Calculated properties

Task: estimate the r2SCAN+rVV10 result for an Ir atom (in a molecule with no bond to the surface; bonded to 6 O) of intact adsorbed Ir(acac)3 on hydroxylated α-Al2O3 (0001) facet with bridge-bonded OH at a surface concentration of 15.3/nm² (at a coverage of 0.73/nm²).
Answer: shortest Ir–O bond length 2.00 Å, maximum Ir–O bond length 2.01 Å and height relative to the topmost heavy atom of the surface before adsorption 4.9 Å